At the GGA-PBE level, Cs₂LaYZn₂Te₆ [C2/m, No. 12] (under uniaxial strain of +2% in the [001] direction, other dimensions fixed) shows a m_e* of 0.35 mₑ.
According to r2SCAN meta-GGA, LiNbO3-type magnesium titanate (remark: doubtful) has a m_e* of 1.92 mₑ.
At the GGA-PBEsol level, K₂CuSb [Cmcm, No. 63] ((001) biaxial strain, ε = -2%) shows a m_e* of 0.43 mₑ.
According to GGA-PBEsol, KBr (potassium bromide) [Pm3̄m, No. 221] has a m_e* of 0.32 mₑ. In the lab, KBr (Fm-3m) shows an electron mass of 0.7 m_e (polaron mass, cyclotron resonance).
According to GLLB-SC, a sheet of SnPtS2Se2 has a m_e* of 0.50 mₑ.
At the GGA-PBE level, Pt₃PO₄F₃ [R3, No. 146] shows a m_e* of 0.85 mₑ.
At the DFT-LDA level, ScGa₂AlS₆ [R3, No. 146] shows a m_e* of 0.37 mₑ.
At the GFN1-xTB (tight binding) level, 6H-SiC [P63mc] (-2.4% biaxial strain in the (11-20) plane) shows a m_e* of 0.58 mₑ. In the lab, unstrained SiC (6H, P63mc) shows an electron mass of 0.69 m_e.
At the WC level, CsCu3S2 [P-3m1] (-4.5% uniaxial strain along [1-100]) (remark: doubtful) shows a m_e* of 0.47 mₑ.
At the MS2 level, alpha-GeSe [Pnma] shows a m_e* of 0.23 mₑ.
According to DFT-LDA, SiO₂ (silica) [Ima2, No. 46] has a m_e* of 0.62 mₑ. In experiments on SiO2 (amorphous), the electron mass is 0.5 m_e (film, tunnelling effective mass, thermally grown thin oxide, Fowler-Nordheim tunnelling).
At the r2SCAN meta-GGA level, CsCuMoS4 [F-43m] shows a m_e* of 1.09 mₑ.
At the GGA-PBEsol level, Ba₂SrTi₃O₉ [Amm2, No. 38] ((001) biaxial strain, ε = +1.6%) (remark: doubtful: the result may have an error that comes from the set-up or the analysis) shows a m_e* of 0.81 mₑ.
At the GGA-PBEsol level, CdZn₃O₄ [Pm, No. 6] (remark: doubtful: the gap is so narrow that the bands may be inverted) shows a m_e* of 0.07 mₑ.
At the GGA-PBEsol level, Nb₂O₅ (niobium(V) oxide) [P2/m, No. 10] (uniaxial strain ∥ [010]: -1%) (remark: doubtful) shows a m_e* of 0.75 mₑ. In experiments on unstrained Nb2O5 (phase not stated), the electron mass is 3 m_e (density-of-states).
According to GLLB-SC, TiO₂ (titanium dioxide) [P3₂21, No. 154] (uniaxial strain ∥ [11̄00]: -1.6%) has a m_e* of 1.42 mₑ. When unstrained TiO2 (anatase, I41/amd) is measured, the electron mass is 1 m_e (smallest effective mass, slightly oxygen-deficient).
At the GGA-PBE level, SnO₂ (tin dioxide) [I4/m, No. 87] (uniaxial strain ∥ [001]: +0.8%) shows a m_e* of 0.29 mₑ. In experiments on unstrained SnO2 (P42/mnm), the electron mass is 0.3 m_e (density-of-states).
At the GGA-PBE level, Na₂TaNbO₆ [R3̄, No. 148] (uniaxial strain ∥ [0001]: -1%) (remark: doubtful) shows a m_e* of 0.49 mₑ.
According to GGA-PBE, SnTiO₃ [Amm2, No. 38] (under 2.5 GPa pressure) has a m_e* of 0.99 mₑ.
At the rVV10 level, WSeTe [Cm, No. 8] ((001) biaxial strain, ε = +0.8%) shows a m_e* of 0.60 mₑ.
At the GGA-PBE level, LaYSc₂O₆ [P3̄m1, No. 164] ((101̄0) biaxial strain, ε = +1%) shows a m_e* of 0.98 mₑ.
According to r2SCAN meta-GGA, La₄Y₂O₉ [C2/m, No. 12] has a m_e* of 1.27 mₑ.
According to GGA-PBEsol, MgZnSe₂ [R3m, No. 160] has a m_e* of 0.12 mₑ.
According to GGA-PBE, delafossite cuprous aluminate [R3̄m, No. 166] ((0001) biaxial strain, ε = +1.6%) has a m_e* of 0.68 mₑ.
According to DFT-LDA, Hf2GeSiO8 [C2/m] has a m_e* of 0.42 mₑ.
At the DFT-LDA level, Ge₈SSe₇ [Cm, No. 8] (under uniaxial strain of -2.25% in the [010] direction, other dimensions fixed) shows a m_e* of 0.23 mₑ.
At the PBE+D3(BJ) level, WMo₃S₈ [Imm2, No. 44] ((010) biaxial strain, ε = +1.2%) (remark: doubtful) shows a m_e* of 0.63 mₑ.
According to GGA-PBE, CaMnO₂ [C2/m, No. 12] has a m_e* of 0.92 mₑ.
At the r2SCAN+D3(BJ) level, Se (selenium) [P3₁21, No. 152] (under uniaxial strain of +1.5% in the [0001] direction, other dimensions fixed) (remark: doubtful: it relaxed to a cell whose proportions differ from the given one's by over 8%) shows a m_e* of 0.21 mₑ.
At the GGA-PBE level, rock-salt barium sulfide shows a m_e* of 0.44 mₑ.
According to DFT-LDA, Al₂InGaO₆ [P3̄m1, No. 164] (uniaxial strain ∥ [0001]: +1.5%) has a m_e* of 0.29 mₑ.
According to DFT-LDA, Zr₃TiO₈ [Pmm2, No. 25] (remark: doubtful) has a m_e* of 2.58 mₑ.